Simulation summary

The reaction N-H* + HfCpCl3 → N-HfCl3* + CpH (HfCpCl3 = trichloro(cyclopentadienyl)hafnium) on amorphous Si3N4 with 4.3 NH2 and 4.3 NH per nm² (1.16 nm² cell, gas at 10 Pa) was studied in transition-state theory on ωB97M-V//r2SCAN+rVV10 (remark: r2SCAN+rVV10 missed its lab check on sticking probabilities; its edge-sharing tetrahedra may be unusually reactive; one patch of a glass that a learned potential made; the slab has a lower form; with estimated vibrations), where its log10 of the net rate per site in s⁻¹ at 150 °C, ignoring competing reactions equals -11.2, its log10 of the net rate per site in s⁻¹ at 250 °C, ignoring competing reactions equals -7.9, its log10 of the net rate per site in s⁻¹ at 350 °C, ignoring competing reactions equals -7.2 and its log10 of the net rate per site in s⁻¹ at 450 °C, ignoring competing reactions equals -6.7.
Within transition-state theory on HSE06-D3(BJ)//r2SCAN+rVV10, the reaction OH* + PhCOOH → C7H5O2* + H2O (PhCOOH = benzoic acid) on a-HfO₂ with an OH site density of 6.7 sites/nm² (supercell area 1.19 nm², p_gas = 10 Pa) (remark: r2SCAN+rVV10 missed its lab check on sticking probabilities; no saddle was found; one patch of a glass that a learned potential made; other bonds change too; the product can fall back, so it assumes a further step that takes 1 s; with estimated vibrations) is found to have a log10 of the net rate per site in s⁻¹ at 150 °C, ignoring competing reactions of -1.4, a log10 of the net rate per site in s⁻¹ at 250 °C, ignoring competing reactions of -0.8, a log10 of the net rate per site in s⁻¹ at 350 °C, ignoring competing reactions of 1.3 and a log10 of the net rate per site in s⁻¹ at 450 °C, ignoring competing reactions of 1.5.
The reaction O-H* + Mo(NtBu)2(NMe2)2 → O-Mo(NtBu)2(NMe2)* + HNMe2 (Mo(NtBu)2(NMe2)2 = bis(tert-butylimido)bis(dimethylamido)molybdenum) at a full inhibitor layer of acetic acid (bound by AcOH + OH* → C2H3O2* + H2O; 3.4 per nm²), less one molecule per cell, on amorphous SiO2 with 4.1 OH per nm² (1.45 nm² cell, gas at 10 Pa) was studied in transition-state theory on r2SCAN+rVV10 (remark: not checked against measurements; an unconfirmed saddle; one patch of a glass that a learned potential made; the separated products may be too high; the slab has a lower form; with estimated vibrations), where its log10 of the net rate per site in s⁻¹ at 150 °C, ignoring competing reactions equals 4.1, its log10 of the net rate per site in s⁻¹ at 250 °C, ignoring competing reactions equals 3.9 and its log10 of the net rate per site in s⁻¹ at 350 °C, ignoring competing reactions equals 3.0.
The reaction RuO4 → RuO3* + O* at a full inhibitor layer of methanesulfonic acid (bound by MeSO3H → CH3SO3* + ½ H2; 5.7 per nm²), less one molecule per cell, on bare Ru(0001) (1.57 nm² cell, gas at 10 Pa) was studied in transition-state theory on optB88-vdW//r2SCAN+rVV10 (remark: not checked against measurements; from a constrained structure, not a true saddle; its electronic state is in doubt; the inhibitors move aside, over an unknown barrier; the product can fall back, so it assumes a further step that takes 1 s; with estimated vibrations), where its log10 of the net rate per site in s⁻¹ at 150 °C, ignoring competing reactions equals 0.6, its log10 of the net rate per site in s⁻¹ at 250 °C, ignoring competing reactions equals 0.6 and its log10 of the net rate per site in s⁻¹ at 350 °C, ignoring competing reactions equals 0.6.
Within transition-state theory on r2SCAN+rVV10, the reaction MoO2Br2 → MoO2Br* + Br* on hydroxylated monoclinic ZrO2(-111), with 4.5 bridging OH per nm² (1.33 nm² cell, gas at 10 Pa) (remark: this method missed its lab check on sticking probabilities; an approximate top, which may be no true saddle; an unconfirmed saddle; includes a rearrangement of the surface; the adsorbed molecule has a nearly broken bond; the product can fall back, so it assumes a further step that takes 1 s; with estimated vibrations) is found to have a log10 of the net rate per site in s⁻¹ at 150 °C, ignoring competing reactions of -0.6, a log10 of the net rate per site in s⁻¹ at 250 °C, ignoring competing reactions of -0.6, a log10 of the net rate per site in s⁻¹ at 350 °C, ignoring competing reactions of -0.5 and a log10 of the net rate per site in s⁻¹ at 450 °C, ignoring competing reactions of -0.5.
The reaction O-[C5H13O2Si]* + HfCl4 → O-HfCl3* + [C5H13O2Si]Cl at a full inhibitor layer of trimethoxy(propyl)silane (bound by Si(nPr)(OMe)3 + H* → SiC5H13O2* + CH4O; 1.6 per nm²) on a-Ta₂O₅ with an OH site density of 4.7 sites/nm² (supercell area 1.27 nm², p_gas = 10 Pa) was studied in transition-state theory on ωB97M-V//r2SCAN+rVV10 (remark: not checked against measurements; one patch of a glass that a learned potential made; the slab has a lower form; with estimated vibrations), where its log10 of the net rate per site in s⁻¹ at 150 °C, ignoring competing reactions equals -8.1, its log10 of the net rate per site in s⁻¹ at 250 °C, ignoring competing reactions equals -4.1 and its log10 of the net rate per site in s⁻¹ at 350 °C, ignoring competing reactions equals -2.3.
The reaction MoCl5 → MoCl4* + Cl* at a full inhibitor layer of butanoic acid (bound by nPrCOOH → C4H7O* + O* + ½ H2; 3.9 per nm²), less one molecule per cell, on bare Mo(110) slab (supercell area 1.54 nm², p_gas = 10 Pa) was studied in transition-state theory on optB88-vdW//r2SCAN+rVV10 (remark: not checked against measurements; other bonds change too; with estimated vibrations), where its log10 of the net rate per site in s⁻¹ at 250 °C, ignoring competing reactions equals 4.1, its log10 of the net rate per site in s⁻¹ at 400 °C, ignoring competing reactions equals 4.1 and its log10 of the net rate per site in s⁻¹ at 550 °C, ignoring competing reactions equals 4.0.
The reaction O-H* + SiMe3(NMe2) → O-SiMe3* + HNMe2 (SiMe3(NMe2) = (dimethylamino)trimethylsilane) on amorphous TiO2 with 4.1 OH per nm² (1.46 nm² cell, gas at 10 Pa) was studied in transition-state theory on HSE06-D3(BJ)//r2SCAN+rVV10 (remark: r2SCAN+rVV10 missed its lab check on sticking probabilities; one patch of a glass that a learned potential made), where its log10 of the net rate per site in s⁻¹ at 150 °C, ignoring competing reactions equals 4.4, its log10 of the net rate per site in s⁻¹ at 250 °C, ignoring competing reactions equals 4.2, its log10 of the net rate per site in s⁻¹ at 350 °C, ignoring competing reactions equals 3.7 and its log10 of the net rate per site in s⁻¹ at 450 °C, ignoring competing reactions equals 3.0.
The reaction HfCp(NMe2)3 → C11H22HfN3* + H* (by C-H scission; HfCp(NMe2)3 = (cyclopentadienyl)tris(dimethylamido)hafnium) at a full inhibitor layer of isopropanol (bound by iPrOH → C3H7O* + ½ H2; 4.0 per nm²), less one molecule per cell, on bare W(110) slab (supercell area 1.48 nm², p_gas = 10 Pa) was studied in transition-state theory on r2SCAN+rVV10 (remark: not checked against measurements; a structure isn't fully relaxed; an unconfirmed saddle; assumes that the H is carried off; with estimated vibrations), where its log10 of the net rate per site in s⁻¹ at 150 °C, ignoring competing reactions equals -8.5, its log10 of the net rate per site in s⁻¹ at 250 °C, ignoring competing reactions equals -8.3 and its log10 of the net rate per site in s⁻¹ at 350 °C, ignoring competing reactions equals -8.1.
Within transition-state theory on optB88-vdW//r2SCAN+rVV10, the reaction O-H* + MoO2Cl2 → O-MoO2Cl* + HCl at a full inhibitor layer of phenol (bound by phenol + OH* → C6H5O* + H2O; 3.6 per nm²) on a-Al₂O₃ with an OH site density of 7.2 sites/nm² (supercell area 1.11 nm², p_gas = 10 Pa) (remark: not checked against measurements; an unconfirmed saddle; one patch of a glass that a learned potential made; the separated products may be too high; the slab has a lower form; with estimated vibrations) is found to have a log10 of the net rate per site in s⁻¹ at 250 °C, ignoring competing reactions of -3.7, a log10 of the net rate per site in s⁻¹ at 400 °C, ignoring competing reactions of -3.1 and a log10 of the net rate per site in s⁻¹ at 550 °C, ignoring competing reactions of -2.7.
Within transition-state theory on r2SCAN+rVV10, the reaction O-H* + HfCp2Me2 → O-Hf(C5H5)2Me* + CH4 (HfCp2Me2 = bis(cyclopentadienyl)dimethylhafnium) on native oxide of tungsten, modeled as amorphous WO₃ with 4.1 OH per nm² (supercell area 1.46 nm², p_gas = 10 Pa) (remark: this method missed its lab check on sticking probabilities; a lower path may exist; one patch of a glass that a learned potential made) is found to have a log10 of the net rate per site in s⁻¹ at 150 °C, ignoring competing reactions of 4.1, a log10 of the net rate per site in s⁻¹ at 250 °C, ignoring competing reactions of 4.1, a log10 of the net rate per site in s⁻¹ at 350 °C, ignoring competing reactions of 3.9 and a log10 of the net rate per site in s⁻¹ at 450 °C, ignoring competing reactions of 3.4.
The reaction Si-H* + RuCpEt(CO)2 → Si-Ru(C5H5)(CO)2* + C2H6 (RuCpEt(CO)2 = dicarbonyl(cyclopentadienyl)(ethyl)ruthenium) on silicon (100) surface, 2×1 dimer reconstruction, with one hydrogen atom on each dimer atom (supercell area 1.18 nm², p_gas = 10 Pa) was studied in transition-state theory on optB88-vdW//r2SCAN+rVV10 (remark: r2SCAN+rVV10 missed its lab check on sticking probabilities; a lower path may exist; with estimated vibrations), where its log10 of the net rate per site in s⁻¹ at 150 °C, ignoring competing reactions equals -16.7, its log10 of the net rate per site in s⁻¹ at 250 °C, ignoring competing reactions equals -13.5, its log10 of the net rate per site in s⁻¹ at 350 °C, ignoring competing reactions equals -11.4 and its log10 of the net rate per site in s⁻¹ at 450 °C, ignoring competing reactions equals -9.8.
Within transition-state theory on r2SCAN+rVV10, the reaction [Cl]* + Ru(EtCp)2 → EtCp* + [Cl]Ru(EtCp) (Ru(EtCp)2 = bis(ethylcyclopentadienyl)ruthenium) at a full inhibitor layer of chlorotrimethylsilane (bound by SiMe3Cl → SiC3H9* + Cl*; 2.2 per nm²), less one molecule per cell, on TiN(100) (clean surface) (supercell area 1.78 nm², p_gas = 10 Pa) (remark: not checked against measurements; no saddle was found; the products lie above the transition state; with estimated vibrations) is found to have a log10 of the net rate per site in s⁻¹ at 150 °C, ignoring competing reactions of -25.5, a log10 of the net rate per site in s⁻¹ at 250 °C, ignoring competing reactions of -17.6 and a log10 of the net rate per site in s⁻¹ at 350 °C, ignoring competing reactions of -14.0.
Within transition-state theory on optB88-vdW//r2SCAN+rVV10, the reaction AlMe3 → AlMe2* + Me* (AlMe3 = trimethylaluminium) at a full inhibitor layer of butanethiol (bound by BuSH → C4H9S* + ½ H2; 6.1 per nm²), less one molecule per cell, on bare Cu(111) slab (supercell area 1.48 nm², p_gas = 10 Pa) (remark: not checked against measurements; from a constrained structure, not a true saddle; the product can fall back, so it assumes a further step that takes 1 s; the top may be a constrained point on the way into the layer; with estimated vibrations) is found to have a log10 of the net rate per site in s⁻¹ at 150 °C, ignoring competing reactions of -13.0, a log10 of the net rate per site in s⁻¹ at 250 °C, ignoring competing reactions of -12.9 and a log10 of the net rate per site in s⁻¹ at 350 °C, ignoring competing reactions of -12.8.
Within transition-state theory on HSE06-D3(BJ)//r2SCAN+rVV10, the reaction O-H* + HfCl4 → O-HfCl3* + HCl on fully OH-covered 4H-SiC(0001) with one OH on each top Si site (supercell area 0.98 nm², p_gas = 10 Pa) (remark: r2SCAN+rVV10 missed its lab check on sticking probabilities; an unconfirmed saddle; on the hexagonally stacked one of this polytype's two terraces; with estimated vibrations) is found to have a log10 of the net rate per site in s⁻¹ at 150 °C, ignoring competing reactions of 4.2, a log10 of the net rate per site in s⁻¹ at 250 °C, ignoring competing reactions of 4.1, a log10 of the net rate per site in s⁻¹ at 350 °C, ignoring competing reactions of 4.1 and a log10 of the net rate per site in s⁻¹ at 450 °C, ignoring competing reactions of 4.0.
Within transition-state theory on optB88-vdW//r2SCAN+rVV10, the reaction AsH3 → AsH2* + H* (opening one of the surface's Si-Ge bonds) on Si₀.₅Ge₀.₅(100)(2×1) at 1 ML H coverage (one H on each dimer atom) (supercell area 1.22 nm², p_gas = 10 Pa) (remark: r2SCAN+rVV10 missed its lab check on sticking probabilities; one random arrangement of the alloy) is found to have a log10 of the net rate per site in s⁻¹ at 150 °C, ignoring competing reactions of -16.8, a log10 of the net rate per site in s⁻¹ at 250 °C, ignoring competing reactions of -13.4, a log10 of the net rate per site in s⁻¹ at 350 °C, ignoring competing reactions of -11.0 and a log10 of the net rate per site in s⁻¹ at 450 °C, ignoring competing reactions of -9.3.
Within transition-state theory on r2SCAN+rVV10, the reaction [C2H3O2]* + MoCl5 → Cl* + [C2H3O2]MoCl4* at a full inhibitor layer of acetic acid (bound by AcOH + OH* → C2H3O2* + H2O; 5.6 per nm²) on Cu₂O(100) model of the Cu native oxide, with 5.6 bridging OH sites per nm² (supercell area 1.43 nm², p_gas = 10 Pa) (remark: not checked against measurements; from a constrained structure, not a true saddle; its electronic state is in doubt; the product can fall back, so it assumes a further step that takes 1 s; the top may be a constrained point on the way into the layer; with estimated vibrations) is found to have a log10 of the net rate per site in s⁻¹ at 250 °C, ignoring competing reactions of 0.2, a log10 of the net rate per site in s⁻¹ at 400 °C, ignoring competing reactions of -2.8 and a log10 of the net rate per site in s⁻¹ at 550 °C, ignoring competing reactions of -4.7.